## 4H-silicon carbide in P63mc, hexagonal, Br-on-C substitution (BrC), 2b site, CN = 4 (Si), d_avg = 1.88 Å
DFT-r2SCAN results
remark: this charge state isn't settled
nearest-neighbour Br–Si distance, charge state +3: 2.32 angstrom
off-center displacement of Br (charge state +3): 0.01 angstrom
nearest-neighbour Br–Si distance, charge state +2: 2.32 angstrom
off-center displacement of Br (charge state +2): 0.05 angstrom
nearest-neighbour Br–Si distance, charge state 0: 2.35 angstrom
off-center displacement of Br (charge state 0): 0.03 angstrom